- reaction Rh(hfac)(CO)2* → Rh(CO)2* + hfac* on Rh(111) precovered with 7.6 H per nm², 1.57 nm² cell, hfac: hexafluoroacetylacetonate: rev-vdW-DF2 (remark: this method missed its lab check on clean surfaces' barriers; the barrier may be too high, as the path starts above the reactants' lowest state) ETS − EIS, with the adsorbed reactant as initial state 0.90 eV, transition-state level on the energy profile, with the gas-phase reactant as zero -2.16 eV, ΔΔE_TS (covered − clean, each vs. gas phase) 0.35 eV
- gas-phase protolysis Ni(CH2CHCH2)Cp + CH3CH2OH → Ni(CH2CHCH2)(CH3CH2O) + CpH: ωB97X-D3(BJ) 298 K reaction entropy at 1 bar 15.7 J/(mol K), zero-point energy correction to the reaction enthalpy -3.1 kJ/mol
- Si(CH3)3(OCH(CH2N(CH3)2)(CH3)) adsorbed on Cu(111): r²SCAN+rVV10//rev-vdW-DF2 (remark: the same calculation in rev-vdW-DF2 missed its lab check) energy of adsorption (negative = exothermic) -1.25 eV, E_f vs. CH4(g), NH3(g), H2O(g), SiH4(g) and H2(g) 3.75 eV
- antipolar orthorhombic (Pbca) HfO2, clamped to the polar phase's (101) plane at +3% biaxial strain, in its own lowest orientation: HSE06 on r²SCAN+rVV10 geometries (remark: not checked against measurements) ΔE_HOMO relative to the polar Pca2_1 film, aligned at the anions -0.08 eV, anion-aligned conduction band edge, with the polar Pca21 film's conduction band edge as zero -0.22 eV